Computed values

With HSE06, we obtain for F substituting for O in TiSiO4 (F-43m) (25% F) (remark: doubtful: the run may have ended in a false, metastable or unconverged electronic or spin state) a calculated widest DOS gap near the Fermi level EF of 4.432 eV and a calculated occupied-unoccupied gap of 0.227 eV.